compound & case & functional & remark & result \\
\hline
non-crystalline Al₂O₃ carrying 7.2 fluorine atoms per nm² of surface & C atom (bonded to 2 O and C) of intact adsorbed acetic acid, adsorbate coverage of 0.90 per nm² & r2SCAN ΔSCF on r2SCAN+rVV10 geometries & not checked against measurements; one small patch, and a learned potential made the glass; the surface is metastable, as it has a lower form; less sure, as electrons probably drifted into a level that the hole pulls down & core-level C 1s binding-energy shift (relative to C bonded to 2 O and C in gaseous AcOH) 1.44 eV; final-state (screening) part of the C 1s shift (relative to C bonded to 2 O and C in gaseous AcOH) -1.35 eV \\
dehydrated amorphous SiO₂ surface exposing strained silicon atoms and bearing 1.4 free OH groups per square nanometer & C atom (bonded to 3 H and N; one of 3 alike) of intact adsorbed NMe3, adsorbate coverage of 0.69 per nm² & r2SCAN ΔSCF on r2SCAN+rVV10 geometries & not checked against measurements; one small patch, and a learned potential made the glass; the surface is metastable, as it has a lower form & core-level C 1s binding-energy shift (relative to C bonded to 3 H and N in gaseous NMe3) 1.10 eV; initial-state part of the C 1s shift (relative to C bonded to 3 H and N in gaseous NMe3) 1.90 eV; final-state (screening) part of the C 1s shift (relative to C bonded to 3 H and N in gaseous NMe3) -0.80 eV \\
Ir(111), with a quarter layer of O in fcc hollows (2×2) & C atom (in CH3Zn; bonded to 3 H and Zn) of reacted ZnMe2 (split into CH3Zn (on Ir) and CH3 (on Ir)), coverage 0.98 per nm² & r2SCAN ΔSCF on r2SCAN+rVV10 geometries & not checked against measurements; other products may be lower & core-level C 1s binding-energy shift (relative to C bonded to 3 H and Zn in gaseous ZnMe2, after adding the adsorbate-free surface's work function) -1.22 eV; initial-state part of the C 1s shift (relative to C bonded to 3 H and Zn in gaseous ZnMe2, after adding the adsorbate-free surface's work function) 0.79 eV; final-state (screening) part of the C 1s shift (relative to C bonded to 3 H and Zn in gaseous ZnMe2, after adding the adsorbate-free surface's work function) -2.01 eV \\
Si(100)-(2×1), with one H on each dimer atom & C atom (in C5H5Ru; bonded to H, 2 C and Ru; one of 5 alike) of the adsorbed product of the step Si-H* + RuCp2 → Si-Ru(C5H5)* + CpH, coverage 0.85 per nm² & PBEsol ΔSCF on r2SCAN+rVV10 geometries & not checked against measurements; the product may have lower forms; less sure, as electrons probably drifted into a level that the hole pulls down & core-level C 1s binding-energy shift (relative to C bonded to H, 2 C and Ru in gaseous RuCp2) -0.48 eV \\